Task: estimate the r2SCAN shifted to the HSE06 gap result for Nd5O4(TeO3)2Cl3 (C2/m) (remark: 4f levels left out).
Answer: energy at which direct absorption first reaches 1 per micrometre 5.14 eV, theoretical absorption onset energy minus bandgap 0.36 eV, energy at which direct absorption first reaches 10 per micrometre 5.76 eV, direct-transition absorption coefficient α(589 nm) 0.00 per μm and limiting efficiency of a 0.5-micrometre-thick solar cell based on the direct absorption spectrum 0.0 %

Task: estimate the r2SCAN+U shifted to the HSE06 gap result for Cs3WF8 (I-42m).
Answer: energy at which direct absorption first reaches 1 per micrometre 6.70 eV, theoretical absorption onset energy minus bandgap 3.33 eV, energy at which direct absorption first reaches 10 per micrometre 7.38 eV, direct-transition absorption coefficient α(589 nm) 0.00 per μm and limiting efficiency of a 0.5-micrometre-thick solar cell based on the direct absorption spectrum 0.0 %

Q: What does r2SCAN+rVV10 shifted to the HSE06 gap give for monoclinic Cs₂KInI₄ (P2/m)?
A: The energy at which direct absorption first reaches 1 per micrometre is 3.70 eV, the theoretical absorption onset energy minus bandgap is 0.18 eV, the energy at which direct absorption first reaches 10 per micrometre is 4.10 eV, the direct-transition absorption coefficient α(589 nm) is 0.00 per μm and the limiting efficiency of a 0.5-micrometre-thick solar cell based on the direct absorption spectrum is 0.5 %.

Task: estimate the r2SCAN shifted to the HSE06 gap result for orthorhombic Li₇H₅O (Cmcm).
Answer: energy at which direct absorption first reaches 1 per micrometre 4.94 eV, theoretical absorption onset energy minus bandgap 0.26 eV, energy at which direct absorption first reaches 10 per micrometre 5.03 eV, direct-transition absorption coefficient α(589 nm) 0.00 per μm and limiting efficiency of a 0.5-micrometre-thick solar cell based on the direct absorption spectrum 0.0 %

Task: estimate the r2SCAN shifted to the HSE06 gap result for hexagonal RbLa₂C₆O₆N₆Cl (P6₃/m).
Answer: energy at which direct absorption first reaches 1 per micrometre 6.05 eV, theoretical absorption onset energy minus bandgap 0.11 eV, energy at which direct absorption first reaches 10 per micrometre 6.07 eV, direct-transition absorption coefficient α(589 nm) 0.00 per μm and limiting efficiency of a 0.5-micrometre-thick solar cell based on the direct absorption spectrum 0.0 %

Task: estimate the r2SCAN shifted to the HSE06 gap result for RbC4N5 (P21/c).
Answer: energy at which direct absorption first reaches 1 per micrometre 5.03 eV, theoretical absorption onset energy minus bandgap 0.04 eV, energy at which direct absorption first reaches 10 per micrometre 5.08 eV, direct-transition absorption coefficient α(589 nm) 0.00 per μm and limiting efficiency of a 0.5-micrometre-thick solar cell based on the direct absorption spectrum 0.0 %

Q: What does r2SCAN shifted to the HSE06 gap give for rhombohedral Li₄Dy₃BiS₈ (R3̄m) (remark: 4f levels left out)?
A: The energy at which direct absorption first reaches 1 per micrometre is 3.48 eV, the theoretical absorption onset energy minus bandgap is 0.68 eV, the energy at which direct absorption first reaches 10 per micrometre is 4.02 eV, the direct-transition absorption coefficient α(589 nm) is 0.00 per μm and the limiting efficiency of a 0.5-micrometre-thick solar cell based on the direct absorption spectrum is 1.1 %.

Q: What does r2SCAN+rVV10 shifted to the HSE06 gap give for rhombohedral Li₂CdGeBr₆ (R3)?
A: The energy at which direct absorption first reaches 1 per micrometre is 3.65 eV, the theoretical absorption onset energy minus bandgap is 0.24 eV, the energy at which direct absorption first reaches 10 per micrometre is 3.69 eV, the direct-transition absorption coefficient α(589 nm) is 0.00 per μm and the limiting efficiency of a 0.5-micrometre-thick solar cell based on the direct absorption spectrum is 0.7 %.

Q: What does r2SCAN shifted to the HSE06 gap give for orthorhombic SrYb₂O₄ (Pnma)?
A: The energy at which direct absorption first reaches 1 per micrometre is 4.71 eV, the theoretical absorption onset energy minus bandgap is 0.17 eV, the energy at which direct absorption first reaches 10 per micrometre is 4.93 eV, the direct-transition absorption coefficient α(589 nm) is 0.00 per μm and the limiting efficiency of a 0.5-micrometre-thick solar cell based on the direct absorption spectrum is 0.0 %.

Task: estimate the r2SCAN+U shifted to the HSE06 gap result for triclinic Mg₄FeO₅ (P1̄).
Answer: energy at which direct absorption first reaches 1 per micrometre 3.87 eV, theoretical absorption onset energy minus bandgap 0.44 eV, energy at which direct absorption first reaches 10 per micrometre 3.92 eV, direct-transition absorption coefficient α(589 nm) 0.00 per μm and limiting efficiency of a 0.5-micrometre-thick solar cell based on the direct absorption spectrum 0.2 %

Q: What does r2SCAN+rVV10 shifted to the HSE06 gap give for monoclinic C₈H₈Br₂ (P2₁/c)?
A: The energy at which direct absorption first reaches 1 per micrometre is 4.63 eV, the theoretical absorption onset energy minus bandgap is 0.06 eV, the energy at which direct absorption first reaches 10 per micrometre is 4.93 eV, the direct-transition absorption coefficient α(589 nm) is 0.00 per μm and the limiting efficiency of a 0.5-micrometre-thick solar cell based on the direct absorption spectrum is 0.0 %.

Task: estimate the r2SCAN+rVV10 shifted to the HSE06 gap result for monoclinic CH₃ClN₄O₄ (P2₁/c).
Answer: energy at which direct absorption first reaches 1 per micrometre 6.29 eV, theoretical absorption onset energy minus bandgap 0.05 eV, energy at which direct absorption first reaches 10 per micrometre 7.60 eV, direct-transition absorption coefficient α(589 nm) 0.00 per μm and limiting efficiency of a 0.5-micrometre-thick solar cell based on the direct absorption spectrum 0.0 %